Calculated properties

[optB86b-vdW on r2SCAN geometries] TiB2 in P6/mmm, interstitial Rh diffusion (remark: not checked against measurements; may not be converged with the cell's size): solution energy at the highest saddle point, relative to bulk Rh = 10.24 eV
[r²SCAN] ZrB2 in P6/mmm, interstitial Ga diffusion (remark: not checked against measurements; may not be converged with the cell's size; a lower path may be missing): solution energy at the highest saddle point, relative to bulk Ga = 12.58 eV